Simulation summary

We ran DFT (r2SCAN) on Zr5FeSb2 (I4/mcm) and found that its average Bader volume of Zr is 17.6 Å^3, its average Bader volume of Fe is 20.9 Å^3 and its average Bader volume of Sb is 30.7 Å^3.